## ordered Ga0.2Al0.8N [I4/m, No. 87], uniaxial strain ∥ [100]: -4.5%, transverse dimensions constant
HSE06 hybrid DFT results
average nearest-neighbour interatomic distance: 1.944 Å
shortest Al nearest-neighbour distance: 1.925 Å
distance from Al to its farthest first-shell neighbor: 2.034 Å

## LaLuAl2O6 [P-3m1, No. 164], at a pressure of 5 GPa
DD-RSH-CAM results
calculated energy band gap: 6.59 eV